Calculated properties

1. Mg6SeS2Te3 [P-62m]: LDA (remark: doubtful: it includes the strain energy of another functional's geometry) energy of mixing from Mg2STe and Mg2SeTe in the P-6m2 structure -0.087 meV/atom